We ran DFT (PBEsol) on Cu3AgRh2 (P4/mmm, no. 123) and found that its vt (polycrystal) is 2.242 km/s and its θD from elastic constants is 319.5 K.
When Cd2Hg2S2TeSe (P1, no. 1) is calculated with Stillinger-Weber (force field), the vt (polycrystal) is 1.907 km/s and the θD from elastic constants is 209.7 K.